Calculated properties

| Crystal | Space group | System | Functional | Remark | Result |
|---|---|---|---|---|---|
| monoclinic RbKAuAs | P21/m | - | DFT (PBEsol) | - | formation energy -0.47 eV per atom |
| AgBC4N4 | P-43m | - | r²SCAN+D3(BJ) | - | total (electronic + ionic) dielectric constant 3.2 |
| cubic ordered NbW0.5Mo0.5 | Fm-3m | - | MS0 | - | DOS near E_F (about ±0.2 eV) 0.561 states/eV per atom; ⟨v_F⟩ 8.428 10⁵ m/s |
| monoclinic YLuO4 | C2/m | - | r²SCAN+D3(BJ)-ATM | - | orientationally averaged electronic relative permittivity ε_r,∞ 3.923; isotropically averaged refractive index n(λ → ∞) 1.981 |
| tetragonal AgAuSn | I4mm | - | HSE06 hybrid DFT | - | lowest ω_opt(Γ) (< 0 if imaginary) 68.76 cm⁻¹ |
| monoclinic ordered Sn0.5Ge0.5 | C2/m | P = 6 GPa | r2SCAN meta-GGA | without LO-TO splitting | highest phonon wavenumber at q = 0 (without LO–TO splitting) 299 cm⁻¹ |
| orthorhombic InGa3Al2P6 | C222 | - | DFT (PBEsol) | - | v_L (polycrystal) 6.216 km s⁻¹; polycrystalline transverse sound velocity 3.518 km s⁻¹; Debye temperature from elastic wave velocities 421.9 K |
| PdPtH6 | R-3 | -0.8% biaxial strain in the (10-10) plane | r2SCAN meta-GGA | - | lowest ω_opt(Γ) (< 0 if imaginary) 126.3 cm⁻¹ |
| monoclinic HfMnFe6Al4 | C2/m | - | MACE-MPA-0 (machine-learned potential) | doubtful: the cell and its end members may not have kept one structure | ΔH_mix relative to MnFe3Al2 (Cmmm) and HfFe3Al2 (Cmmm) 11.22 meV atom⁻¹ |
| hexagonal SrPdCd4 | P-6m2 | - | PET-OMat-S (machine-learned potential) | - | elastic stiffness c44 22.15 GPa; ν_VRH 0.322; v_L (polycrystal) 3.277 km s⁻¹; polycrystalline transverse sound velocity 1.679 km s⁻¹; Debye temperature from elastic wave velocities 193.1 K |
| hexagonal TaZrVN3 | P-6 | - | r2SCAN meta-GGA | - | ρ_calc 9.148 g/cm3; mean NN distance 2.111 Å; cell length a 5.170 Å; lattice parameter c 2.863 Å; average distance from the Zr site to its 3 nearest neighbors 2.121 Å |
| orthorhombic Ta3Co4Rh | Cmmm | - | HSE06 hybrid DFT | - | mean atomic volume 13.2 Å³ per atom |